Simulation summary

According to r2SCAN+rVV10, a Ta atom (in Cl3Ta; bonded to 3 Cl, and to 3 N of the surface) of the adsorbed product of the step N-TaCl4* + H → N-TaCl3* + HCl (earlier: TaCl5 binds at N-H and loses Cl as HCl) on θ-TaN(0001), with a full layer of NH in the places of the next N (adsorption density 1.12 nm⁻²) (remark: an idealized termination; the program warned about the relaxation's electronic state; the product may have lower forms) has a shortest bond length Ta-Cl of 2.39 Å, a longest bond length Ta-Cl of 2.51 Å, a shortest bond length Ta-N (to the surface) of 1.95 Å, a longest bond length Ta-N (to the surface) of 2.13 Å and a height above the adsorbate-free surface's top heavy atom of 1.3 Å.